Simulation summary

The (100) facet of monoclinic NbWGe2Si2 (C2/m, no. 12) (t_film = 12.2 Å) was studied in r²SCAN, where its density of electronic states g(E) within roughly 0.2 eV on either side of the Fermi level equals 0.494 states/eV per atom. Within r²SCAN, a sodium substitutional on zirconium (12-fold site) in tetragonal Zr5Te4 (I4/m, no. 87) (1 out of 15) is found to have a unit-cell edge length a of 10.84 Å, a length of lattice vector c of 3.926 Å, a ⟨d_NN⟩ (dopant site, 12-fold coordination) of 3.168 Å and a relative change in volume per atom of 0.726 %. Within BLYP, Hf2ZrO (C2) is found to have a calculated band gap E_g of 0.00 eV. Within r²SCAN, neutral antisite palladium on the tin sublattice (6-fold site) in trigonal PdAu3In3Sn3 (P3m1, no. 156) (simulation box of 30 atoms) (remark: doubtful) is found to have a density of electronic states g(E) within roughly 0.4 eV on either side of the Fermi level of 0.362 states/eV per atom.